First-principles data

formula, symmetry, functional, remark, CBM effective mass [m_e]
W2Se2STe, #8, r2SCAN+rVV10, -, 0.42
Cs2InSb, #38, SCAN+rVV10, doubtful: the gap is so narrow that the bands may be inverted, 0.83
half-Heusler TiCoAs, F-43m, OFR2, -, 2.71
Cs5AuBr4, #139, r²SCAN, -, 0.52